DFT results

Tl2BiInCl6 (R3) by r2SCAN shifted to the HSE06 gap+SOC => refractive index in the long-wavelength limit 2.22, electronic part of the relative permittivity (ε_el) 4.91, 589 nm refractive index 2.53, static electronic birefringence 0.008, birefringence at 589 nm 0.003, energy at which direct absorption first reaches 1 per micrometre 2.15 eV